With DFT (r2SCAN), we obtain for a Ga atom (bonded to 4 O; 3.84 Å from the defect) at interstitial H (charge +1; as a hydroxyl; nearest metals Ga at 2.3 Å, Ga at 2.6 Å, Ga at 2.7 Å, Ga at 2.8 Å and Ga at 2.9 Å) in Ga$_2$O$_3$ in the amorphous phase (remark: such values missed their lab check; a learned potential made the glass; includes a lasting rearrangement of the glass) a ⁷¹Ga QCC (C_Q) of -21.1 MHz and an EFG tensor asymmetry of 0.33.

Calculations on the surface reaction PH$_3$* → PH$_2$* + H* on the Si-terminated IrSi(011) surface (axes b < a < c) with harmonic transition-state theory on r2SCAN+rVV10//rev-vdW-DF2 (remark: the same calculation in rev-vdW-DF2 missed its lab check on barriers; the saddle has no imaginary mode on a rigid slab) yield a log10 of the forward rate constant in s⁻¹ at 200 °C of 10.2, a log10 of the forward rate constant in s⁻¹ at 300 °C of 10.6, a log10 of the forward rate constant in s⁻¹ at 400 °C of 10.8, a 300 °C reverse rate constant per site at unit coverages, log10(k/s⁻¹) of 3.9 and a log₁₀ of the surface reaction probability per collision from the gas phase at 300 °C of 0.0.

With a collision-limit estimate on PBE0-D3(BJ), we obtain for the gas-phase reaction Mo(OH)6 → Mo(OH)5 + OH (remark: not checked against measurements) a maximum possible log10 k∞ at 200 °C, k∞ in s⁻¹ of -3.1, a maximum possible log10 k∞ at 300 °C, k∞ in s⁻¹ of 0.8 and a maximum possible log10 k∞ at 400 °C, k∞ in s⁻¹ of 3.5.

With r2SCAN+rVV10 on rescaled rev-vdW-DF2 geometries, we obtain for Hf-doped W(110) (one substitutional dopant, site 2.2 Å below the surface) (remark: the same calculation in rev-vdW-DF2 missed its lab check on pure metals) a substitution energy of Hf for W relative to bulk Hf and bulk W of -0.21 eV and a ΔE$_{seg}$ (this site minus the equivalent site at 4.4 Å depth) of 0.08 eV.

Calculations on vacancy on the C sublattice at the Si core of the 30° Shockley partial in the basal plane of C1 Si1 (P6$_3$mc, #186) (4H polytype, Burgers vector 1/3⟨1-100⟩, line along ⟨11-20⟩, glide plane (0001), core structure: glide set, with its core atoms paired along the line, one defect per 12.3 Å of line) with HSE06 on r2SCAN geometries (remark: not checked against measurements) yield a Fermi level above the bulk VBM at which the defect in the bulk changes between charge states +1 and 0 of 1.73 eV, a Fermi level above the bulk VBM at which the defect in the bulk changes between charge states 0 and -1 of 2.73 eV and a Fermi level above the bulk VBM at which the defect in the bulk changes between charge states -1 and -2 of 2.74 eV.

Calculations on a free-standing slab model of the (011) surface of polar orthorhombic Pmn2_1 HfO$_2$ containing 5 cation layers (indexed on a 3.4 × 5.1 × 3.8 Å cell, in-plane lattice relaxed, with areas as cut, bare, faces named by its polarization as cut) with r2SCAN+rVV10 (remark: not checked against measurements; the film left that phase as it relaxed, and what it became depends on the search) yield a mean cation Bader charge Q$_B$ in cation layer 1 from the positively polarised surface of 2.62 e, a mean cation Bader charge Q$_B$ in cation layer 2 from the positively polarised surface of 2.65 e, a mean cation Bader charge Q$_B$ in cation layer 3 from the positively polarised surface of 2.65 e, a mean cation Bader charge Q$_B$ in cation layer 4 from the positively polarised surface of 2.65 e and a mean cation Bader charge Q$_B$ in cation layer 5 from the positively polarised surface of 2.62 e.

Calculations on wz-GaN:Zn,Hf with 8.33% Zn and 8.33% Hf as percentages of all cation sites ((0001) film, -2% epitaxial strain, one Ga$_{40}$Zn$_4$Hf$_4$N$_{48}$ SQS supercell, single-domain state) with DFT (r2SCAN) (remark: not checked against measurements) yield an elastic stiffness C$_{11}$ of 355 GPa, an elastic stiffness C$_{12}$ of 160 GPa, an elastic stiffness C$_{13}$ of 114 GPa, an elastic stiffness C$_{33}$ of 375 GPa and an elastic stiffness C$_{44}$ of 80 GPa.

With HSE06-D3(BJ)//r2SCAN+rVV10, we obtain for the etch step (*O)3Si(CH3) + H2O(g) → (*O)2Si(CH3)(OH) + *OH (H2O breaking the Si-O back bond) on amorphous SiO$_2$ surface bearing 4.1 Si-CH$_3$ groups per square nanometer (Si site with initial Si-O bond lengths of 1.61, 1.64 and 1.66 Å and Si-C of 1.84 Å, cleavage of the 1.66 Å bond, 1.45 nm² surface cell) (remark: not checked against measurements; may include the release of crowding strain; one patch of a glass that a learned potential made; one site of one small amorphous model) a ΔE (separated reactants → product) of -1.06 eV.

Calculations on CCCHCHCHCHCHO adsorbed on the Cu(111) surface with RPBE//rev-vdW-DF2 (remark: the same calculation in rev-vdW-DF2 missed its lab check) yield a formation energy relative to CH$_4$(g), H$_2$O(g) and H$_2$(g) of 12.69 eV.

With HSE06+D3(BJ)//r2SCAN+rVV10, we obtain for a single Cu adatom on monolayer WS$_2$ (before reaction with the surface) (remark: the same calculation in r2SCAN+rVV10 missed its lab check) an adsorption energy relative to the isolated gas-phase atom (positive = exothermic) of 1.09 eV.

Calculations on an O atom (bonded to 2 In and 1 Ga; 3.16 Å from the defect) at an O vacancy (charge +2; the missing O was bonded to 2 In, 1 Ga and 1 Zn; nearest metals In at 2.3 Å, In at 2.3 Å, Zn at 2.5 Å, Ga at 2.9 Å and Ga at 3.2 Å) in InGaZnO$_4$ in the amorphous phase with DFT (r2SCAN) (remark: not checked against measurements; a learned potential made the glass; without the cell's charged background, about 0.2 eV higher per unit of positive charge; with the core hole its sign may differ) yield an initial-state O 1s core-level binding energy shift relative to the O average in the defect-free film of 0.01 eV and a ΔE$_B$(O 1s, initial state) with respect to the same site in the defect-free cell of 0.17 eV.

With DFT (r2SCAN), we obtain for Si at the Σ7 symmetric tilt grain boundary with [0001] tilt axis and (21-30) boundary plane in hcp Ru (substituted for Ru where the boundary is most open, one solute atom per 0.61 nm² of grain boundary) (remark: this method missed its lab check) an E$_{seg}$ relative to a substitutional site in bulk Ru (negative if bound) of -0.22 eV.

With scalar-relativistic r2SCAN, we obtain for an isolated neutral P–Mo atom pair (lowest electronic state found, relative to the separated-atom limit) (remark: not checked against measurements) an E$_{int}$ at R = 1.1 Å of 68.26 eV, an E$_{int}$ at R = 1.2 Å of 42.98 eV, an E$_{int}$ at R = 1.3 Å of 26.96 eV, an E$_{int}$ at R = 1.4 Å of 15.93 eV, an E$_{int}$ at R = 1.5 Å of 8.590 eV and an E$_{int}$ at R = 1.6 Å of 3.754 eV.

With RPBE ΔSCF on r2SCAN+rVV10 geometries, we obtain for a Cl atom (bonded to 3 Rh of the surface) of reacted NbCl5 (split into Cl4Nb (on Rh) and Cl (on Rh)) on clean Rh(111) surface (adsorbed at a surface density of 1.01 × 10¹⁴ per cm²) (remark: its lab check passed, but had no case like this; other products may be lower) a Cl 2p3/2 core-level binding energy relative to E$_F$ (calibrated against one experimental peak) of 198.66 eV.

Calculations on interstitial Cr (Cr$_{i}$) in cubic GaP with hybrid DFT (HSE06) (remark: a lower state may be missing; this method missed its lab check) yield a lowest stable charge state of 0.00 e.

With DFT (PBEsol), we obtain for Yb-doped antipolar orthorhombic Pbca HfO$_2$ with 6.25% Yb on the cation sites and 1.56% charge-compensating O vacancies on the O sites (zero stress, one Hf$_{30}$Yb$_2$O$_{63}$ special quasirandom structure (SQS)) (remark: not checked against measurements) a relative energy with respect to the ferroelectric Pca2_1 phase of -12.5 meV per formula unit.

With r2SCAN+SOC + Boltzmann transport, we obtain for Heusler LiAg2In (Fm-3m) (remark: the same calculation in r2SCAN missed its lab check) a phonon-limited electrical resistivity at 295 K of 7.51 μΩ-cm, a phonon-limited electrical resistivity at 373 K of 9.58 μΩ-cm and a phonon-limited electrical resistivity at 673 K of 17.5 μΩ-cm.

Calculations on an ordered monolayer of the sulfonic acid C12H26O3S (R-SO3H → RSO3* + ½ H2, R = dodecyl) on bare Mo(110) surface (surface density 3.58 molecules per nm², 1 in each cell) with optB88-vdW on rev-vdW-DF2 geometries (remark: not checked against measurements; noisy by about 0.05 eV) yield a bare-substrate work function of 4.85 eV.

Calculations on the 180° domain wall on (11-20) in wurtzite Zn0.833Mg0.167O (the armchair inversion boundary, one random arrangement of 240 sites) with HSE06 on r2SCAN+rVV10 geometries (remark: not checked against measurements) yield a domain-wall energy of 160 mJ/m² and an average domain wall migration barrier per unit area for a one-step advance of a flat wall of 125 mJ/m².

With scalar-relativistic PBE0, we obtain for an isolated neutral Li–As atom pair (lowest electronic state found, relative to the separated-atom limit) (remark: not checked against measurements) an E$_{int}$ at R = 0.8 Å of 49.83 eV, an E$_{int}$ at R = 0.9 Å of 31.97 eV, an E$_{int}$ at R = 1 Å of 21.32 eV, an E$_{int}$ at R = 1.1 Å of 14.65 eV, an E$_{int}$ at R = 1.2 Å of 10.27 eV and an E$_{int}$ at R = 1.3 Å of 7.276 eV.

With rev-vdW-DF2, we obtain for an antiparallel bilayer of MoSe2 on WSe2 in AbA CbC stacking (sites lettered from the bottom, anions in capitals, strained to a common lattice) (remark: not checked against measurements) a potential step (top vacuum minus bottom vacuum) of -38.8 mV, a frequency of the shearing vibration between rigid layers of 11.4 cm-1 and an interlayer breathing mode of rigid layers of 25.1 cm-1.

Calculations on parallel-stacked bilayer MoSe$_2$ along the AbA BcB → AbA CaC sliding path (anion sites in capitals, lowest plane first, at a biaxial strain of +2%) with HSE06-D3(BJ) on r2SCAN+rVV10 geometries (remark: not checked against measurements) yield a change in the electrostatic potential jump, upper minus lower vacuum of 106.3 mV and a reversible 2D polarisation P$_⊥$ (half the absolute change in perpendicular dipole moment per unit area) of 0.471 pC/m.

Calculations on the gas-phase dissociative ionization e⁻ + InCl2(OtBu) → InCl(OtBu)⁺ + Cl + 2 e⁻ with ωB97M-V//ωB97X-D3(BJ) (remark: not checked against measurements) yield a reaction threshold energy from thermochemistry at 0 K of 11.16 eV.

Calculations on a vacancy of O in HfZrO4 (Pc) (on the O site with 2 Hf + 2 Zr neighbours at a mean 2.19 Å, net spin 1 μB at charge +1 and 0 μB at charge 0, in a metastable form at charge +1) with hybrid DFT (HSE06) (remark: such energies were too low in their lab check) yield a vertical emission energy for radiative capture of an electron by the defect in charge state +1 of 0.84 eV and a vertical absorption energy for exciting an electron from the defect at charge 0 to the conduction band of 2.77 eV.

Calculations on an isolated pair of neutral As and Se atoms (lowest electronic state found, head-on collision, by centre-of-mass energy) with scalar-relativistic PBE0 (remark: not checked against measurements) yield a turning-point distance for a collision energy of 1000 eV of 0.602 angstrom and a turning-point distance for a collision energy of 3000 eV of 0.4189 angstrom.

With optB88-vdW//rev-vdW-DF2, we obtain for the reaction Zr(CH3)(Cp)* → Zr(CH3)* + (Cp)* on Si-terminated ZrSi2(021) (axes c < a < b) (remark: this method puts whole depositions too far uphill) a reaction energy for separately adsorbed reactants and products of 1.21 eV.

With r2SCAN molecular dynamics, we obtain for the recoil ejection of O from the surface of bare wurtzite ZnO(10-10) (kick along the outward normal to the O atom, which has 3 O-Zn bonds to the surface and is outermost, 1.34 nm² cell at 0 K, one trajectory after a recoil of 7.07 eV) a restoring force on O at 82.11 fs of 0.21 eV/Å.

With r2SCAN+rVV10, we obtain for Y-doped layered hexagonal Al$_{0.75}$Sc$_{0.25}$N (8.33% of cation sites, layers held flat) (pinned to the wurtzite polymorph's (0001) surface mesh, biaxial in-plane strain of +1%, cation disorder from a single Al$_{32}$Sc$_{12}$Y$_4$N$_{48}$ SQS) an effective coordination number of aluminum of 3.7, an average bond distance of Al to its bonded neighbors of 1.886 angstrom, an effective coordination number of yttrium of 4.6, an average bond distance of Y to its bonded neighbors of 2.174 angstrom, an effective coordination number of scandium of 4.4 and an average bond distance of Sc to its bonded neighbors of 2.063 angstrom.

With PBE0-D3(BJ)//ωB97X-D3(BJ), we obtain for the gas-phase dissociative electron attachment e⁻ + Hf(NMe2)2 → Hf(NMe2) + NMe2⁻ (remark: not checked against measurements) a reaction threshold energy from thermochemistry at 0 K of 3.42 eV.

Calculations on the reaction O(surface) + Cl2(g) → 2 Cl(surface) + 1/2 O2(g) on SnO$_2$(110) (rutile, initially clean) following 1:2 O-to-Cl exchange of 0.8 O/nm² (1.29 nm² surface cell) with rev-vdW-DF2//r2SCAN+rVV10 (remark: not checked against measurements; sensitive to the slab's thickness) yield a ΔE$_r$ averaged over coverage from 0 to this value of -1.29 eV.

With ωB97M-V//r2SCAN+rVV10, we obtain for SiH2(NHtBu)2 adsorbed on Si(100)-(2×1), with one F on each dimer atom (coverage 0.42 per nm², intact) (remark: not checked against measurements) an E$_{ad}$ (negative values indicate attraction to the surface) of -0.67 eV.

With RPBE//rev-vdW-DF2, we obtain for the dissociation of adsorbed SiCl$_3$N(CH$_3$)$_2$ into adsorbed SiCl$_2$N(CH$_3$)$_2$ and adsorbed Cl on the Si-terminated (021) surface of C49-TiSi$_2$ (indexed with a < c < b) an energy of the activated complex relative to the reactant in the gas phase of 1.42 eV.